First-principles data

1. Sn$_{2}$Si$_{3}$C$_{4}$Ge (Cm, monoclinic): r2SCAN+rVV10 calculated electronic band gap 0.00 eV
2. HfSnO4 (P4/mmm): PBE0 calculated electronic band gap 3.03 eV
3. CdF$_{2}$, freestanding sheet, isotropic in-plane strain of +3%: HSE06 hybrid DFT calculated electronic band gap 5.74 eV
4. W$_{3}$VS$_{8}$ (Pmm2, orthorhombic), sheared by +2.4% between the [001] and [100] axes: PBE+D3(BJ) calculated electronic band gap 0.00 eV
5. W$_{3}$MoO$_{12}$ (P4, tetragonal), (100)-plane biaxial strain: -3%: PBE0@PBE calculated lowest direct band-gap energy E$_{dir}$ 3.031 eV
6. GaBC (P-6m2, hexagonal): r2SCAN meta-GGA ΔH$_{f}$ 0.26 eV/atom
7. TiNbRu$_{4}$Al$_{2}$ (P4/mmm, tetragonal), (001)-plane biaxial strain: -1%: DFT (PBEsol) density of states within about 0.2 eV of the Fermi energy 0.601 states/eV per atom, E$_{strain}$ 3.897 meV per atom, half-trace of the in-plane stress tensor (compression negative) -4.251 GPa
8. CdZnS2 (P3m1), +3% biaxial strain in the (0001) plane: DFT-LDA conduction-band effective mass 0.12 mₑ
9. alpha-LiAlO$_{2}$, biaxially strained by +1.5% in the (0001) plane, cell otherwise fixed: HSE06@PBE calculated electronic band gap 7.85 eV
10. Zn$_{2}$GeGa$_{5}$ (P3m1, trigonal): r2SCAN meta-GGA (remark: doubtful) density of states within about 0.2 eV of the Fermi energy 0.335 states/eV per atom
11. AlSb (P6$_{3}$/mmc, hexagonal): DFT (PBEsol) density of states within about 0.2 eV of the Fermi energy 0.587 states/eV per atom
12. Au$_{2}$Ag$_{3}$In$_{5}$Bi$_{2}$ (Cm, monoclinic): DFT (PBEsol) calculated density 10.22 g/cm^3, mean nearest-neighbour distance 2.832 angstrom, unit cell dimension a 11.52 angstrom, b-axis lattice constant 4.246 angstrom, lattice constant c 12.32 angstrom, conventional unit-cell parameter β 112.7 degrees
13. TaTiRu$_{2}$Co$_{2}$ (Imm2, orthorhombic), (010)-plane biaxial strain: -1.5%: DFT (PBEsol) atomic volume 13.3 A^3/atom
14. VAl$_{5}$ (R-3c, rhombohedral), biaxially strained by +2% in the (0001) plane, cell otherwise fixed: DFT (PBE) mean nearest-neighbour distance 2.724 angstrom, shortest Al–neighbor distance in the first coordination shell 2.716 angstrom, longest center-to-vertex distance in the Al coordination polyhedron 3.109 angstrom
15. Pt$_{2}$Pd$_{2}$GeSi$_{3}$ (Pm, monoclinic), biaxially strained by -2.4% in the (001) plane, cell otherwise fixed: rev-vdW-DF2 density of states within about 0.2 eV of the Fermi energy 0.267 states/eV per atom
16. alpha-MgSO$_{4}$, sheared by +1.8% between the [010] and [100] axes: DFT (PBE) mean nearest-neighbour distance 1.574 angstrom, shortest O–neighbor distance in the first coordination shell 1.465 angstrom, longest center-to-vertex distance in the O coordination polyhedron 1.513 angstrom
17. ZrNb$_{5}$C$_{6}$ (R32, rhombohedral), pressurized to 3 GPa: r2SCAN meta-GGA atomic volume 11.8 A^3/atom
18. HgCuSTe (P3m1, trigonal): DFT (PBEsol) (remark: without LO-TO splitting) highest-frequency Γ mode without LO–TO splitting 309 1/cm
19. GaAl$_{4}$Sb$_{5}$ (Cm, monoclinic), biaxially strained by +2.4% in the (100) plane, cell otherwise fixed: DFT (PBE) calculated lowest direct band-gap energy E$_{dir}$ 0.464 eV [experiment: Al0.8Ga0.2Sb (alloy, F-43m): band gap 1.49 eV (300 K, cast ingot, p-type 8.6e17 to 2.8e18 cm-3, optical)]
20. Ti$_{4}$CoNiCu$_{2}$ (P4mm, tetragonal), (110)-plane biaxial strain: +3.6%: r2SCAN meta-GGA net magnetic moment μ 0.17 μ_B/atom
21. Zr$_{2}$CSi (Pmmn, orthorhombic): r2SCAN meta-GGA ΔH$_{f}$ -0.76 eV/atom
22. orthorhombic MgSiN2 (Pna21), +2% biaxial strain in the (010) plane, other dimensions held: DFT (PBEsol) conduction-band effective mass 0.34 mₑ
23. defect chalcopyrite HgAl$_{2}$Te$_{4}$, pressurized to 1 GPa: MACE-MPA-0 (machine-learned potential) atomic volume 33.0 A^3/atom
24. NiCu$_{5}$ (C2/m, monoclinic), (001)-plane biaxial strain: +2%: PET-OMAD-S (machine-learned potential) atomic volume 11.4 A^3/atom